Calculated properties

Substitutional Nb on the Zr site (Nb(Zr)) in monoclinic zirconia (charge 0, spin 1/2, about C1 symmetry, nucleus: Zr with 7 O at 2.05 to 2.28 Å, 3.43 Å from the atom with the most spin) was studied in PBEsol on HSE06 geometries (remark: not checked against measurements), where its C_Q(⁹¹Zr) equals -22.3 MHz.